Sc8Te7Se5 (P1) by GGA-PBEsol -> formation energy -1.42 eV per atom
hexagonal La2NiCuGe2 (P-6m2) by GGA-PBEsol -> bulk modulus K 90 GPa
tetragonal La2Pd4Ge3Si (P-4m2) by r²SCAN -> a-axis lattice constant 4.361 angstrom, unit-cell parameter c 10.09 angstrom
hexagonal MgV4AlC2 (P-6m2), neutral vacancy on the C sublattice (v(C)), vs. pure elements, 32 atoms/cell by optB88-vdW (remark: doubtful: it includes the strain energy of another functional's geometry) -> formation energy 2.82 eV
rhombohedral VTe2H (R3m), 2D form, layer count 3 by HSE06+D3 -> cleaving energy 0.37 J m-2
tetragonal CsHBr2 (I4/mcm) by SCAN -> V/N 34.4 Å³/atom
AuSn2Bi (R3m), (11-20) surface, 6.4 Å film by GGA-PBEsol -> surface formation energy 0.49 J m-2
tetragonal CaY2As2 (101) (P4/mbm), 10.5 Å thick layer by HSE -> valence band maximum below the vacuum level 3.16 eV
triclinic CaPdZn11 (P-1), Cu substitutional on Zn (Cu(Zn)) (next to 1 Ca, 1 Pd and 12 Zn), sublattice concentration 1/22 by WC -> N(E) within ~0.4 eV of E_F 0.331 states/eV per atom
Bi2Te3-type In2Te3, Re substitutional on In (Re(In)), sublattice concentration 1/14 by HSE (remark: doubtful: it includes the strain energy of another functional's geometry) -> substitution energy E_sub 1.38 eV
marcasite-type RuN2 (100), 8.1 Å thick layer by GGA-PBEsol -> surface formation energy 2.60 J m-2
orthorhombic SrCa2Te3 (010) (Immm), 9.6 Å thick layer by HSE -> computed E_g (direct) 2.630 eV
rhombohedral HgZn4Te5 (R3m) by PET-OMAD-S (machine-learned potential) -> isotropic shear modulus μ (Hill approximation) 19.24 GPa, E_Hill 50.71 GPa, stiffness matrix element C11 75.55 GPa, stiffness matrix element C12 32.65 GPa, stiffness matrix element C13 28.90 GPa, stiffness matrix element C33 85.29 GPa
hexagonal BaSrNi2O6 (P-6m2) by GGA-PBEsol -> maximum zone-centre vibrational frequency of the computational cell 654.5 1/cm
trigonal NbMoCu2Al8 (P312), neutral Mo-on-Cu antisite (Mo(Cu)) (next to 9 Al and 3 Mo), supercell size: 36 atoms by GGA-PBEsol -> N(E) within ~0.4 eV of E_F 0.542 states/eV per atom
tetragonal Fe3GaAl2 (P4/mmm) by GGA-PBEsol -> formation energy -0.28 eV per atom
PbAl2TiO6 (C2/c) by GGA-PBEsol -> formation energy -2.64 eV per atom
CaZnGa3, (100)-oriented slab, around 8 Å in thickness by HSE -> computed band gap 0.00 eV
tetragonal Sc5Ag4Zn (P4/mmm) by r2SCAN+D3(BJ)-ATM -> N(E) within ~0.2 eV of E_F 0.704 states/eV per atom
tetragonal Hf4MoPd (110) (P4/mmm), 11.7 Å thick layer by HSEsol (remark: doubtful: it includes the strain energy of another functional's geometry) -> surface formation energy 1.96 J m-2
U4Ir4TlIn (P4/m) by PBEsol+SOC -> net magnetic moment μ 0.21 μB per atom
Pd8Zn2Se (P4/mmm) by r²SCAN -> a-axis lattice constant 3.913 angstrom, unit-cell parameter c 10.95 angstrom
triclinic Mo3VS3Te5 (P1), neutral vacancy on the Te sublattice (v(Te)) (site 4 of 5), vs. pure elements, 24 atoms/cell by r²SCAN (remark: doubtful: it includes the strain energy of another functional's geometry) -> formation energy 1.65 eV
orthorhombic Ta4Nb4Pb (Imm2) by HSE (remark: doubtful: the cells may differ in a second way, such as a distortion that only some of them made, so their differences needn't come from the stated change) -> N(E) within ~0.4 eV of E_F 0.631 states/eV per atom, ΔE_mix vs. I4/mmm Nb8Pb and I4/mmm Ta8Pb -19.20 meV per atom
InGaP2 (P3m1), (11-20) surface, 8.0 Å film by HSE06@PBE -> valence band maximum below the vacuum level 5.82 eV
tetragonal Pb2Sn2SSe3 (110) (P4mm), 9.0 Å thick layer by sX-LDA -> valence band maximum below the vacuum level 4.47 eV
monoclinic ScAg3As2O8 (C2/m) by rSCAN -> computed band gap 1.47 eV
monoclinic CdAtCl (C2) by GGA-PBEsol -> V/N 38.7 Å³/atom
monoclinic AgGaP2S6 (C2) by MACE-MPA-0+D3(BJ) (machine-learned potential) -> V/N 20.0 Å³/atom
tetragonal MgZnO2 (P-42_1m), neutral vacancy on the O sublattice (V(O)) (next to 3 Mg and 1 Zn), supercell size: 32 atoms by HSE -> computed maximum bandgap in the neighbourhood of the Fermi energy 2.027 eV, computed HOMO-LUMO energy gap ΔE_HL 2.027 eV; vs experiment: Mg0.5Zn0.5O (alloy): band gap 4.5 eV (film, metastable solid solution)
monoclinic Ba6PdAg5 (C2/m), neutral vacancy on the Ag sublattice (V(Ag)) (next to 4 Ag, 8 Ba and 2 Pd), supercell size: 36 atoms by r²SCAN -> N(E) within ~0.4 eV of E_F 0.762 states/eV per atom
rhombohedral Mg2Cd4HgSe7 (R3m), neutral Hg-on-Mg antisite (Hg(Mg)) (site 2 of 2), supercell size: 42 atoms by MVS -> computed maximum bandgap in the neighbourhood of the Fermi energy 1.601 eV, computed HOMO-LUMO energy gap ΔE_HL 1.601 eV